Calculated properties

crystal, symmetry, system, theory, remark, result
β-germanium(IV) sulfide, -, "point defect Cl_S, atomic position 4e: 0.22, 0.04, 0.38", HSE06 hybrid DFT, -, (1+/0) CTL above the VBM 2.16 eV; (1+/0) CTL below the CBM 1.31 eV; (0/1-) CTL above the VBM 2.44 eV; (0/1-) CTL below the CBM 1.03 eV
HgCu2GeSeS3 (110), Cm, "terminated by half a layer of Hg, with Se beneath, from the bulk band edges", HSE06 hybrid DFT, -, ionization potential 5.28 eV
β-trisilicon tetranitride, -, B_Si-V_N, HSE06 hybrid DFT, B_Si–v_N(-4) can rearrange into a lower defect; the host may rearrange around B_Si–v_N(-4); B_Si–v_N(-4) may not be converged, metastable (3-/4-) CTL above the VBM 5.57 eV; metastable (3-/4-) CTL below the CBM 0.20 eV
SrY1.25Gd0.75O4, Pnma, random substitutional alloy, r2SCAN meta-GGA, -, mean nearest-neighbour Gd–O distance 2.32 Å; mean nearest-neighbour Y–O distance 2.29 Å